crystal, method, remark, result
film of Pnma TiSi (001) on P6_3/mmc Dy (0001), r2SCAN+rVV10, -, W_sep 3.18 J m⁻²; minimum distance across the interface d_min 2.91 Å; contact potential 0.601 eV
Ir (001) deposited on LiCl (110), r2SCAN+rVV10, this method failed a lab check: a work of adhesion's change between two substrates, "W_sep 0.800 J m⁻²; effective work of adhesion min(W_sep, 2γ_metal) 0.804 J m⁻²; angle of contact 141 degrees"
film of Fd-3m Ge (110) on F-43m TiNiSn (110), r2SCAN+rVV10, -, W_sep 3.11 J m⁻²; minimum distance across the interface d_min 2.32 Å; potential step due to the interface dipole 0.175 eV
I-42d MgSiAs2(110) on C2/m MgMoO4(110), r2SCAN+rVV10, -, W_sep 0.609 J m⁻²; minimum distance across the interface d_min 1.77 Å; potential step due to the interface dipole 1.50 eV
film of Fd-3m PrPt2 (110) on Fd-3m NdPt2 (110), r2SCAN+rVV10, -, W_sep 3.80 J m⁻²; minimum distance across the interface d_min 2.73 Å; contact potential 0.432 eV
film of I4/mmm TiAl3 (101) on P-3m1 HfS2 (0001), r2SCAN+rVV10, this method failed a lab check: work of separation, W_sep 1.02 J m⁻²
P42/mnm MoO2(100) on R-3c LaAlO3(10-14), r2SCAN+rVV10, this method failed a lab check: work of separation, W_sep 1.50 J m⁻²
film of P6_3/mmc K3P (10-10) on I-42d CuInS2 (103), r2SCAN+rVV10, -, W_sep 1.18 J m⁻²; minimum distance across the interface d_min 2.18 Å; potential step due to the interface dipole -2.95 eV
"film of P-4m2 Si3Ge (112) [diamond structure (110)] on P4mm BaTiO3 (110), coincidence cell 2", r2SCAN+rVV10, -, W_sep 1.74 J m⁻²; minimum distance across the interface d_min 1.70 Å; potential step due to the interface dipole 1.60 eV
film of P6_3/mmc Hf (10-11) on Pnma LaInO3 (100), r2SCAN+rVV10, this method failed a lab check: work of separation, W_sep 3.78 J m⁻²
film of P6_3/mmc Ru (0001) on I4/mcm Hf2Si (211), r2SCAN+rVV10, -, W_sep 4.80 J m⁻²; minimum distance across the interface d_min 2.33 Å; contact potential 0.884 eV
film of P6_3mc InN (10-10) on I-42m Cu2HgGeS4 (001), r2SCAN+rVV10, -, W_sep 1.15 J m⁻²; minimum distance across the interface d_min 1.89 Å; potential step due to the interface dipole -0.0131 eV